Computed values

wz-GaN with a cation-site Sb concentration of 33.3%, stress-free, one quasi-random Ga32Sb16N48 cell, single domain by DFT-LDA (remark: not checked against measurements; functionals disagree widely) -> piezoelectric modulus e33 -0.68 C/m2